As1 Nb1 [P-6m2, no. 187]
functional: r2SCAN meta-GGA
F<sub>vib</sub>(50 K): 38 meV per atom
F<sub>vib</sub>(100 K): 36 meV per atom
F<sub>vib</sub>(200 K): 22 meV per atom
F<sub>vib</sub>(298 K): -1 meV per atom
F<sub>vib</sub>(600 K): -116 meV per atom
F<sub>vib</sub>(1000 K): -327 meV per atom

B2 O6 Si1 Sr1 [R-3, no. 148]
functional: r2SCAN meta-GGA
F<sub>vib</sub>(50 K): 107 meV per atom
F<sub>vib</sub>(100 K): 107 meV per atom
F<sub>vib</sub>(200 K): 101 meV per atom
F<sub>vib</sub>(298 K): 90 meV per atom
F<sub>vib</sub>(600 K): 29 meV per atom
F<sub>vib</sub>(1000 K): -101 meV per atom

Ga2 Mg1 Se4 [R-3m, no. 166]
functional: r2SCAN+rVV10
F<sub>vib</sub>(50 K): 31 meV per atom
F<sub>vib</sub>(100 K): 26 meV per atom
F<sub>vib</sub>(200 K): 6 meV per atom
F<sub>vib</sub>(298 K): -25 meV per atom
F<sub>vib</sub>(600 K): -163 meV per atom
F<sub>vib</sub>(1000 K): -405 meV per atom

Ga2 O4 Sr1 [P2<sub>1</sub>/c, no. 14]
functional: r2SCAN meta-GGA
F<sub>vib</sub>(50 K): 64 meV per atom
F<sub>vib</sub>(100 K): 62 meV per atom
F<sub>vib</sub>(200 K): 51 meV per atom
F<sub>vib</sub>(298 K): 32 meV per atom
F<sub>vib</sub>(600 K): -62 meV per atom
F<sub>vib</sub>(1000 K): -243 meV per atom

Cr1 Mn1 O3 [P-1, no. 2]
functional: r2SCAN+U
F<sub>vib</sub>(50 K): 74 meV per atom
F<sub>vib</sub>(100 K): 73 meV per atom
F<sub>vib</sub>(200 K): 67 meV per atom
F<sub>vib</sub>(298 K): 55 meV per atom
F<sub>vib</sub>(600 K): -17 meV per atom
F<sub>vib</sub>(1000 K): -168 meV per atom

theta-Al<sub>2</sub>O<sub>3</sub>
functional: r2SCAN meta-GGA
F<sub>vib</sub>(50 K): 93 meV per atom
F<sub>vib</sub>(100 K): 93 meV per atom
F<sub>vib</sub>(200 K): 89 meV per atom
F<sub>vib</sub>(298 K): 80 meV per atom
F<sub>vib</sub>(600 K): 23 meV per atom
F<sub>vib</sub>(1000 K): -105 meV per atom

GdScS3 [Pnma]
functional: r2SCAN meta-GGA
F<sub>vib</sub>(50 K): 37 meV per atom
F<sub>vib</sub>(100 K): 34 meV per atom
F<sub>vib</sub>(200 K): 17 meV per atom
F<sub>vib</sub>(298 K): -9 meV per atom
F<sub>vib</sub>(600 K): -132 meV per atom
F<sub>vib</sub>(1000 K): -355 meV per atom

Cd1 Cu2 Se2 Si1 Te2 [Fmm2, no. 42]
functional: r2SCAN+rVV10
F<sub>vib</sub>(50 K): 27 meV per atom
F<sub>vib</sub>(100 K): 21 meV per atom
F<sub>vib</sub>(200 K): -3 meV per atom
F<sub>vib</sub>(298 K): -38 meV per atom
F<sub>vib</sub>(600 K): -188 meV per atom
F<sub>vib</sub>(1000 K): -447 meV per atom